DFT results

compound, symmetry, case, functional, remark, result
MgZr2Cu, P4mm, (001) slab, r2SCAN, -, ΔE_H* (r2SCAN) -0.487 eV
TaMo5, C2/m, -, r2SCAN, -, atomic volume 16.0 Å^3/atom
U2Co3Al, P63/mmc, -, r2SCAN, -, site magnetic moment (max.) 1.21 Bohr magnetons; magnetic polarization J 0.00 T; magnitude of the spin polarization at the Fermi level 0.00 %; energy advantage of parallel spin alignment over the best alternative arrangement -9 meV per magnetic atom
K4Au8Ga, C2/m, (310) slab, r2SCAN, -, surface energy 0.51 J/m^2
CaMg11Zn12Se24, Pm, -, HSEsol, -, ΔH_f -1.14 eV per atom
CaAs2O6, P-31m, -, an optimally tuned hybrid with spin-orbit coupling, -, calculated band-gap energy 6.99 eV
Co2Ge (dicobalt germanide), Pnma, -, PBEsol, -, site magnetic moment (max.) 0.51 Bohr magnetons; magnetic polarization J 0.27 T; magnitude of the spin polarization at the Fermi level 21 %; energy advantage of parallel spin alignment over the best alternative arrangement 5 meV per magnetic atom
Th3P4-type zirconium(IV) nitride, -, interstitial copper atom (Cu(i)), "the study of a defect (r2SCAN, against HSE06's band edges)", -, "defect formation energy at mid-gap under the most favorable growth conditions 4.74 eV; ΔE_f of the interstitial (E_F at mid-gap, μ of the pure element) 4.74 eV"
KLaO2, R-3m, -, r2SCAN, -, formation energy E_f of the most favorable swap defect between two different elements 1.49 eV
ordered Ba0.875Ca0.125Bi2O6, P-31m, -, r2SCAN, -, ρ_calc 6.86 g/cm³; energy relative to competing phases 12 meV/atom; crystal binding energy relative to isolated atoms 4.08 eV per atom
Er5P4Se, R-3m, -, r2SCAN, 4f moments left out, magnetic moment 0.00 μ_B/atom
Cu8Ga7MoO16, P1, -, r2SCANh, the magnetic order is undecided, site magnetic moment (max.) 1.13 Bohr magnetons; magnetic polarization J 0.09 T; energy advantage of parallel spin alignment over the best alternative arrangement -4 meV per magnetic atom